At the SevenNet-l3i5 (machine-learned potential) level, BaAl2GeO6 (space group R-3) shows a lowest optical-branch frequency at the BZ center (negative for an imaginary mode) of 66.64 cm^-1. At the GGA-PBEsol level, α-Y2Si2O7 (space group P-1) (+1% uniaxial strain along [001]) shows a lowest optical-branch frequency at the BZ center (negative for an imaginary mode) of 50.69 cm^-1, an average high-frequency dielectric constant of 3.551 and a long-wavelength index of refraction (isotropic average) of 1.884. When unstrained Y2Si2O7 (phase not stated) is measured, the refractive index is 1.731 (at 589 nm, least principal value). At the GGA-PBEsol level, K2UO4 (space group I4/mmm, #139) (ε_biax = +3% in the (100) plane) shows a lowest optical-branch frequency at the BZ center (negative for an imaginary mode) of 79.89 cm^-1, an average high-frequency dielectric constant of 3.760 and a long-wavelength index of refraction (isotropic average) of 1.939. At the PET-MAD-S 1.6 (machine-learned potential) level, antifluorite Mg2Si (+2.4% strain along the [111] axis, no transverse cell relaxation) shows a lowest optical-branch frequency at the BZ center (negative for an imaginary mode) of 251.2 cm^-1. At the GGA-PBEsol level, Pb2Lu2O5 (space group P4/mmm, #123) shows a lowest optical-branch frequency at the BZ center (negative for an imaginary mode) of -114.2 cm^-1. According to MACE-MPA-0+D3(BJ) (machine-learned potential), Al6As5Sb (space group P3m1, #156) has a lowest optical-branch frequency at the BZ center (negative for an imaginary mode) of 40.22 cm^-1. According to HSE, Y2CoCu (space group P4/mmm, #123) (remark: not the ground state; doubtful) has a lowest optical-branch frequency at the BZ center (negative for an imaginary mode) of 96.18 cm^-1. At the SevenNet-0 (machine-learned potential) level, Ca4PbO5 (space group I4, #79) shows a lowest optical-branch frequency at the BZ center (negative for an imaginary mode) of 80.37 cm^-1. At the PET-MAD-S 1.6 (machine-learned potential) level, InGa5AsP5 (space group P3m1, #156) shows a lowest optical-branch frequency at the BZ center (negative for an imaginary mode) of 38.00 cm^-1. According to PET-OMat-S+D3(BJ) (machine-learned potential), C14H10 (space group P21) has a lowest optical-branch frequency at the BZ center (negative for an imaginary mode) of 41.66 cm^-1. According to SevenNet-l3i5 (machine-learned potential), Cr4IrCoSi2 (space group P-4m2) has a lowest optical-branch frequency at the BZ center (negative for an imaginary mode) of 96.76 cm^-1. At the PET-OMat-S (machine-learned potential) level, Tl2CdTe2 (space group P21/m, #11) shows a lowest optical-branch frequency at the BZ center (negative for an imaginary mode) of 10.74 cm^-1. According to PET-OMat-S (machine-learned potential), Cu3Ag (space group Pmmn) has a lowest optical-branch frequency at the BZ center (negative for an imaginary mode) of 71.52 cm^-1. At the BEEF-vdW level, CdZrN2 (space group I41/amd) shows a lowest optical-branch frequency at the BZ center (negative for an imaginary mode) of -114.7 cm^-1. At the SevenNet-0 (machine-learned potential) level, YZn2Ga2 (space group P4/nmm, #129) shows a lowest optical-branch frequency at the BZ center (negative for an imaginary mode) of 36.24 cm^-1. At the PET-OMat-S (machine-learned potential) level, FeNi5 (space group P4/mmm, #123) shows a lowest optical-branch frequency at the BZ center (negative for an imaginary mode) of 108.3 cm^-1. According to rVV10, C8H8OSe2 (space group P-1) has a lowest optical-branch frequency at the BZ center (negative for an imaginary mode) of 30.53 cm^-1. According to GGA-PBEsol, CoPt2Zn (space group P4mm, #99) has a lowest optical-branch frequency at the BZ center (negative for an imaginary mode) of 82.93 cm^-1. At the MACE-MPA-0 (machine-learned potential) level, MnCr2B4 (space group Immm, #71) shows a lowest optical-branch frequency at the BZ center (negative for an imaginary mode) of 203.5 cm^-1. At the GFN1-xTB (tight binding) level, Nb8Cr (space group I4/mmm, #139) shows a lowest optical-branch frequency at the BZ center (negative for an imaginary mode) of 67.67 cm^-1. At the PET-OMat-S (machine-learned potential) level, BaPb3S4 (space group Cmmm, #65) shows a lowest optical-branch frequency at the BZ center (negative for an imaginary mode) of -70.29 cm^-1. According to PET-OMat-S (machine-learned potential), Ti2NbCrC3 (space group Cm, #8) has a lowest optical-branch frequency at the BZ center (negative for an imaginary mode) of 201.3 cm^-1. According to r²SCAN, Li2CdSiSe2Te2 (space group Fmm2, #42) has a lowest optical-branch frequency at the BZ center (negative for an imaginary mode) of 44.13 cm^-1. According to rVV10, C7H11NO4 (space group P21, #4) has a lowest optical-branch frequency at the BZ center (negative for an imaginary mode) of 35.02 cm^-1. At the SevenNet-l3i5 (machine-learned potential) level, CsInI3 (space group R-3) shows a lowest optical-branch frequency at the BZ center (negative for an imaginary mode) of 17.75 cm^-1. According to MACE-MPA-0 (machine-learned potential), CdHgZnTe3 (space group P3m1, #156) has a lowest optical-branch frequency at the BZ center (negative for an imaginary mode) of 23.46 cm^-1. At the PET-OMat-S (machine-learned potential) level, Ni5PbAs (space group P4/mmm, #123) shows a lowest optical-branch frequency at the BZ center (negative for an imaginary mode) of 88.81 cm^-1. At the GGA-PBEsol level, Na2H4ScO4Cl (space group P4/nmm, #129) shows a lowest optical-branch frequency at the BZ center (negative for an imaginary mode) of 66.66 cm^-1, an average high-frequency dielectric constant of 2.575, a long-wavelength index of refraction (isotropic average) of 1.605 and a birefringence Δn (ne − no) of -0.038. According to SOGGA, Ba4SrCaN2Bi2 (space group Cmmm, #65) has a lowest optical-branch frequency at the BZ center (negative for an imaginary mode) of -48.73 cm^-1. According to PET-OMat-S (machine-learned potential), FePtSe4 (space group P21/c) has a lowest optical-branch frequency at the BZ center (negative for an imaginary mode) of 84.76 cm^-1. At the MACE-MPA-0 (machine-learned potential) level, VWMn4 (space group P-3m1) shows a lowest optical-branch frequency at the BZ center (negative for an imaginary mode) of 65.24 cm^-1. At the HSE level, TaCu (space group P21/m, #11) shows a lowest optical-branch frequency at the BZ center (negative for an imaginary mode) of 86.08 cm^-1.